Computed values

* F-covered RuAl(110) (1.0 F/nm² on the terrace), etch step *Ru + *F → RuF(g) (the Ru is an adatom, and takes F from the terrace), 1.00 nm² supercell: rev-vdW-DF2//r²SCAN+rVV10 (remark: not checked against measurements; its electronic state is in doubt; r2SCAN+rVV10's magnetism here may be an artefact; the open-shell product is less sure) net reaction energy after product desorption 5.57 eV, desorption energy of the volatile product 5.90 eV
* the reaction CFCCHC(CF2)O* → CF2CCHCCF* + O* on Al/Cu-terminated θ-CuAl2(101): rev-vdW-DF2 (remark: not checked against measurements; the surface itself rearranges) ΔE_rxn (species adsorbed separately) -1.23 eV